| formula | space group | case | method | lowest ω_opt(Γ) (< 0 if imaginary) [cm⁻¹] |
|---|---|---|---|---|
| Mg2C | Fm-3m | - | vdW-DF-cx | 361.4 |
| CuC2NH2Br | P-1 | +2.4% biaxial strain in the (010) plane, other dimensions held | r²SCAN+D3(BJ) | 39.84 |